Simulation summary

Task: estimate the r2SCAN on HSE06 geometries result for the Ge_Al–V_Al complex in alpha-Al₂O₃ (charge -1, spin 1/2, about C1 symmetry, nucleus: O with 4 Al at 1.87 to 2.02 Å, 2.5 Å from the atom with the most spin) (remark: in a test radical the isotropic part was over 25% off the all-electron value).
Answer: isotropic part of the ¹⁷O hyperfine tensor -20.8 MHz and anisotropic ¹⁷O hyperfine coupling constant b (A∥ = a + 2b) -20.9 MHz